a-Sr₀.₈Nb₀.₂O₁.₃ on a GaN substrate | r²SCAN with hybrid band edges (remark: a learned potential made the glass; this method failed a lab check: barrier for electrons) | conduction band offset of Sr₀.₈Nb₀.₂O₁.₃ with respect to GaN 1.534 eV
Gd₅Si₃ deposited on Si (001), with W segregation | r²SCAN with HSE06 band edges (remark: this method failed its lab check; 4f levels left out) | Schottky barrier to the conduction band 0.25 eV | Schottky barrier to the valence band 0.87 eV
MoPt₂Si₃ deposited on Ge (001) | r²SCAN with HSE06 band edges (remark: this method failed its lab check) | Schottky barrier to the conduction band 0.63 eV | Schottky barrier to the valence band 0.02 eV
TiAl(101) on HfO2(111) (baddeleyite structure) | r²SCAN+rVV10 with HSE06 band edges | Schottky barrier to the conduction band 1.29 eV
WS₂ monolayer/IrO₂ (110) | r²SCAN+rVV10 with HSE06 band edges (remark: this method failed a lab check: a barrier's change between two contacts, against spectra) | Schottky barrier to the conduction band 1.519 eV | Schottky barrier to the valence band 0.548 eV
polar orthorhombic hafnia-structured ZrO₂ (110)/Mo (110) interface | r²SCAN+rVV10 with HSE06 band edges | Schottky barrier to the conduction band 1.58 eV
tetragonal YSi₂ (001)/hexagonal BeO (10-10) | r²SCAN+rVV10 with HSE06 band edges (remark: this method failed a lab check: a barrier's change between two metals on one substrate) | Schottky barrier to the conduction band 4.84 eV | Schottky barrier to the valence band 4.76 eV
MoS₂ monolayer/Ti (0001) | r²SCAN+rVV10 with HSE06 band edges (remark: this method failed a lab check: a barrier's change between two contacts, against spectra) | Schottky barrier to the conduction band 0.815 eV | Schottky barrier to the valence band 1.263 eV